Calculated properties

CaCd2P2 in P-3m1 was studied in r2SCAN, where its bulk modulus B equals 62 GPa.
Within r2SCAN, ZrAl<sub>4</sub>C<sub>4</sub> in P-3m1 is found to have a bulk modulus B of 185 GPa.
LiGaF<sub>4</sub> in P2<sub>1</sub>/c was studied in r2SCAN, where its bulk modulus B equals 68 GPa.
LiLaF<sub>4</sub> in I4<sub>1</sub>/a was studied in r2SCAN, where its bulk modulus B equals 74 GPa.
Yb<sub>2</sub>MgF<sub>6</sub> in P2<sub>1</sub>/c was studied in r2SCAN, where its bulk modulus B equals 61 GPa.
CsUTaO<sub>6</sub> in Pnma was studied in r2SCAN, where its bulk modulus B equals 72 GPa.
Zn<sub>4</sub>SCl<sub>6</sub> in F-43m was studied in r2SCAN+rVV10, where its bulk modulus B equals 26 GPa.
potassium tribromide in R-3m was studied in r2SCAN+rVV10, where its bulk modulus B equals 16 GPa.
Within r2SCAN, NaCa2N in P63/mmc is found to have a bulk modulus B of 25 GPa.
Li<sub>6</sub>O<sub>2</sub>(O<sub>2</sub>) in P3<sub>1</sub> was studied in r2SCAN, where its bulk modulus B equals 70 GPa.
Within r2SCAN, lithium hydride in P6<sub>3</sub>/mmc is found to have a bulk modulus B of 30 GPa. As measured, LiH (NaCl, Fm-3m) has a bulk modulus of 36 GPa.
PaFeC<sub>2</sub> in Amm2 was studied in r2SCAN, where its bulk modulus B equals 207 GPa.